Crystal	Case	Method	Remark	Result
amorphous Al2O3 surface bearing 7.2 OH groups per nm²	reaction O-H* + SnCl4 → O-SnCl3* + HCl, surface cell area 1.11 nm², p = 10 Pa	transition-state theory on optB88-vdW//r2SCAN+rVV10	r2SCAN+rVV10 missed its lab check on sticking probabilities; one patch of a glass that a learned potential made; other bonds change too; the adsorbed product is no minimum; the products lie above the transition state; the slab has a lower form	common logarithm of the net per-site reaction rate in s⁻¹ at 150 °C, competition from other reactions ignored 2.5; common logarithm of the net per-site reaction rate in s⁻¹ at 250 °C, competition from other reactions ignored 4.0; common logarithm of the net per-site reaction rate in s⁻¹ at 350 °C, competition from other reactions ignored 3.8; common logarithm of the net per-site reaction rate in s⁻¹ at 450 °C, competition from other reactions ignored 3.4
decomposition of surface-bound SiH2N(CH3)2 to surface-bound SiHN(CH3)2 and hydrogen adatom on Mo(111)	-	r2SCAN+rVV10//rev-vdW-DF2	the same calculation in rev-vdW-DF2 missed its lab check	activation energy (E_a) relative to the adsorbed reactant state 0.27 eV
β-silicon nitride	Ti-for-Si substitution, ground-state structure at each charge state q	hybrid DFT (HSE06)	the supercell may bias an open shell's anisotropy; not checked against measurements	dE_f/dε_∥ ((001) biaxial strain, tension positive, charge state -1, E_F = E_VBM) -172 meV/%; lowest slope of formation energy vs. tensile strain among defect orientations, uniaxial stress along [100], charge -1, Fermi level at the valence band maximum -94 meV/%; maximum strain derivative of the defect formation energy over orientations, uniaxial tension along [100], charge state -1, Fermi level at the VBM -25 meV/%
amorphous mixed oxide of indium, gallium and zinc in the atomic proportions 1:3:2	In atom (neighbours O at 2.01, 2.04, 2.06 and 2.12 Å; nearest metal Ga at 3.21 Å), quenched, defect-free, sample ID 1	r2SCAN ΔSCF	not checked against measurements; a learned potential made the glass	In 3d XPS binding energy shift vs. the mean over In atoms in the defect-free film 0.05 eV
amorphous gallium zinc oxide with an atomic Ga:Zn ratio of 2:1	Ga atom (neighbours O at 1.91, 1.91, 1.95, 1.98 and 2.04 Å; H at 1.91 Å; nearest metal Ga at 2.79 Å; 1.91 Å from the defect) at interstitial H (charge 0; as H on metal; nearest metals Zn at 1.7 Å, Ga at 1.9 Å, Ga at 2.6 Å, Zn at 2.8 Å and Ga at 3.4 Å)	HSE06 on r2SCAN geometries	a learned potential made the glass; the structure isn't a minimum in HSE06; this method's Ga and In couplings were 30 to 70% too small in two measured radicals; the isotropic part lacks core polarization; this form is never the stable one in HSE06	isotropic hyperfine coupling a_iso of gallium-69 -149 MHz; smallest-magnitude principal value of the ⁶⁹Ga hyperfine tensor -128 MHz; principal ⁶⁹Ga HFCC (middle in magnitude) -158 MHz; largest-magnitude principal value of the ⁶⁹Ga hyperfine tensor -161 MHz
amorphous HfO2 surface bearing 6.7 OH groups per nm²	reaction O-H* + MoO2Cl2 → O-MoO2Cl* + HCl at a full inhibitor layer of (dimethylamino)trimethylsilane (bound by SiMe3(NMe2) + H* → SiC3H9* + C2H7N; 2.5 per nm²), in-plane cell area 1.19 nm²	r2SCAN+rVV10	an unconfirmed saddle; one patch of a glass that a learned potential made	reacting H-Cl distance at the transition state 1.30 Å; reacting Mo-O distance at the transition state 1.89 Å; reacting O-H distance at the transition state 2.22 Å; reacting Mo-Cl distance at the transition state 4.54 Å
the third transition state in the aqueous cleavage of the Si-N bond of Si(NH2)(OH)2-NH2 (a cluster model of silicon nitride) by water	3 further explicit waters, in pure water, associative path; at this point: 2 H transfers	ωB97M-V/SMD//B3LYP-D4	-	WBI of the Si–N bond to the leaving group 0.43; net atomic charge of the silicon centre from intrinsic atomic orbitals 1.81 e; leaving N atom charge (IAO) -0.76 e
amorphous gallium zinc oxide with an atomic Ga:Zn ratio of 1:2	O atom (neighbours Ga at 1.86 Å (which has 4 O), Zn at 1.99 Å (4 O), Zn at 2.08 Å (4 O), Zn at 2.15 Å (3 O); 3.47 Å from the defect) at an O vacancy (charge +1; the missing O was bonded to 4 Zn; nearest metals Zn at 1.8 Å, Zn at 2.4 Å, Zn at 2.5 Å, Zn at 2.5 Å and Ga at 3.2 Å)	HSE06 on r2SCAN geometries	not checked against measurements; a learned potential made the glass; this form is never the stable one in HSE06	¹⁷O isotropic hyperfine coupling constant -63.7 MHz; ¹⁷O HFC tensor principal value of least magnitude -57.8 MHz; principal ¹⁷O hyperfine coupling constant of intermediate magnitude -57.9 MHz; largest-magnitude principal value of the ¹⁷O hyperfine tensor -75.4 MHz
amorphous mixed oxide of indium, gallium and zinc in the atomic proportions 4:1:1	In atom (neighbours O at 2.04, 2.07, 2.13 and 2.15 Å; nearest metal Zn at 3.14 Å; 2.51 Å from the defect) at an O vacancy holding one H (charge 0; as H on metal; the missing O was bonded to 1 In and 2 Ga; nearest metals In at 1.9 Å, Zn at 2.0 Å, In at 2.4 Å, In at 2.5 Å and Ga at 3.4 Å)	DFT (r2SCAN)	a learned potential made the glass; the structure isn't a minimum in HSE06; this form is never the stable one in HSE06	s-channel spin population in the atom's projector augmented-wave sphere -0.001 electrons; p-orbital spin population in the atom's PAW sphere 0.000 electrons; n_d↑ − n_d↓ in the atom's PAW sphere 0.004 electrons
C54 TiSi2(001) / 4 atomic planes of W2N (fcc metal with ordered N in half of its octahedral holes)(001) / C54 TiSi2(001) junction	stack read upward, surface cells matched 7:8:7, imposed strain up to 2.5%, close-packed-row misorientation 14° at the first interface and 14° at the second, lattice constants increasing from a to c	DFT (r2SCAN)	an idealized interface; a layer is distorted or partly rebuilt	area-normalized net Bader charge of the bottom TiSi2 slab 1.2 e/nm²; net sheet charge density of the W2N (Bader partitioning) -2.3 e/nm²; Bader net charge per unit area, upper TiSi2 1.2 e/nm²
gaseous IrMe(CO)2⁺	doublet, cation of: dicarbonyl(methyl)iridium	ωB97X-D3(BJ)	-	Ir Hirshfeld charge 0.44 e; Hirshfeld charge of the methyl ligand 0.09 e; net charge on each carbonyl ligand from Hirshfeld population analysis 0.23 e; integrated spin density on the Ir atom (Hirshfeld partitioning) 0.98; Hirshfeld-partitioned spin population of the methyl fragment 0.00; spin population per CO ligand (Hirshfeld) 0.01
bare GaN(10-10)	surface Ga atom (bonded to 3 N, and to Cl of the adsorbate; 0.1 Å below the adsorbate-free surface's top heavy atom) beside reacted SiH2Cl2 (split into ClH2Si (on Ga and N) and Cl (on Ga)), coverage 1.01 per nm²	PBEsol ΔSCF on r2SCAN+rVV10 geometries	its lab check passed, but had no case like this; its calibration, in a metal, may not carry over; other products may be lower	Ga 2p3/2 XPS peak position on a binding-energy scale zeroed at the adsorbate-free surface's vacuum level and calibrated with one measured line 1121.91 eV